Calculated properties

the reaction Ru(EtCp)(dmpd)* → Ru(dmpd)* + (EtCp)* on Ru(0001), dmpd: 2,4-dimethylpentadienyl
functional: harmonic transition-state theory on rev-vdW-DF2
remark: this method missed its lab check on barriers; an adsorbed state has a lower form, perhaps behind a barrier; a lower path, on which other bonds change too, may exist; DFT didn't follow the whole path; the saddle is mainly another motion than the bond's breaking
log₁₀ of the forward rate constant kf (s⁻¹) at 200 °C: 3.2
log₁₀ of the forward rate constant kf (s⁻¹) at 300 °C: 4.7
log₁₀ of the forward rate constant kf (s⁻¹) at 400 °C: 5.8

loss of one H atom from adsorbed CH₃C(CH)(CH₃)NH₂ to the Mo(110) surface, leaving CH₃C(C)(CH₃)NH₂* and H*
functional: harmonic transition-state theory on RPBE//rev-vdW-DF2
log₁₀ of the forward rate constant kf (s⁻¹) at 200 °C: 9.8
log₁₀ of the forward rate constant kf (s⁻¹) at 300 °C: 10.4
log₁₀ of the forward rate constant kf (s⁻¹) at 400 °C: 10.9
300 °C reverse rate constant per site at unit coverages, log10(k/s⁻¹): 5.0

loss of one Cl atom from adsorbed Al(CH₃)Cl₂ to the Rh(211) surface, leaving Al(CH₃)Cl* and Cl*
functional: harmonic transition-state theory on optB88-vdW//rev-vdW-DF2
remark: the same calculation in rev-vdW-DF2 missed its lab check on barriers
log₁₀ of the forward rate constant kf (s⁻¹) at 200 °C: 11.8
log₁₀ of the forward rate constant kf (s⁻¹) at 300 °C: 11.8
log₁₀ of the forward rate constant kf (s⁻¹) at 400 °C: 11.9
300 °C reverse rate constant per site at unit coverages, log10(k/s⁻¹): 8.8
log10 of the reaction probability per incident gas molecule at 300 °C: 0.0

detachment of CH₂CHCHCH₂ from surface-bound Ir(CH₂CHCHCH₂), with both CH₂CHCHCH₂ and Ir staying adsorbed, on Ir(111)
functional: harmonic transition-state theory on RPBE//rev-vdW-DF2
log₁₀ of the forward rate constant kf (s⁻¹) at 200 °C: -6.0
log₁₀ of the forward rate constant kf (s⁻¹) at 300 °C: -3.0
log₁₀ of the forward rate constant kf (s⁻¹) at 400 °C: -0.9
300 °C reverse rate constant per site at unit coverages, log10(k/s⁻¹): 7.2